First-principles data

| compound | space group | system | functional | result |
|---|---|---|---|---|
| CsCl-type ScPd | - | - | SCAN | density of states within about 0.4 eV of the Fermi energy 0.595 states/eV per atom |
| L12 TiAl3 | Pm-3m | Ru substituting for Ti, 25% Ru | r2SCAN+SOC | density of states within about 0.4 eV of the Fermi energy 0.486 states/eV per atom |
| Fe13Ir3 | P4/mmm | neutral vacancy on the iron sublattice (VFe) (site 2 of 4), 32-atom cell | r2SCAN | density of states within about 0.4 eV of the Fermi energy 0.542 states/eV per atom; degree of spin polarisation around EF -35.71 %; net magnetic moment of the simulation cell (spin only) 75.94 Bohr magnetons; largest on-site spin moment 3.119 Bohr magnetons |
| FeCo4Ga3 | P4/mmm | neutral antisite cobalt on the gallium sublattice (CoGa) (8-fold site), 32-atom cell | PBEsol | density of states within about 0.4 eV of the Fermi energy 0.680 states/eV per atom; degree of spin polarisation around EF -21.40 %; largest on-site spin moment 2.807 Bohr magnetons |
| Ni2Ge | P-62m | - | PBEsol | density of states within about 0.4 eV of the Fermi energy 0.489 states/eV per atom |
| In4Ga3As2Sb5 | P1 | neutral antisite gallium on the arsenic sublattice (GaAs) (next to 1 Ga and 5 In), 28-atom cell | HSE06 | density of states within about 0.4 eV of the Fermi energy 0.432 states/eV per atom |
| ZnIn5Te8 | C2 | - | HSE06 | density of states within about 0.4 eV of the Fermi energy 0.364 states/eV per atom |
| Ge6Si5C | Pm | arsenic atom occupying a silicon lattice site (AsSi) (site 2 of 5), 1 in 10 | r2SCAN | density of states within about 0.4 eV of the Fermi energy 0.133 states/eV per atom |
| tetragonal Pt2Si | - | manganese atom occupying a platinum lattice site (MnPt), 1 in 16 | MS-PBEl | density of states within about 0.4 eV of the Fermi energy 0.259 states/eV per atom |
| TaMoS4 | R3m | bismuth atom occupying a tantalum lattice site (BiTa), 1 in 4 | r2SCAN+D3(BJ) | density of states within about 0.4 eV of the Fermi energy 0.187 states/eV per atom |
| SrCaBi6 | P4/mmm | - | r2SCAN | density of states within about 0.4 eV of the Fermi energy 0.517 states/eV per atom |
| Ti2NbMo3N6 | R3 | tungsten atom occupying a titanium lattice site (WTi) (site 1 of 2), 1 in 8 | r2SCAN | density of states within about 0.4 eV of the Fermi energy 0.357 states/eV per atom |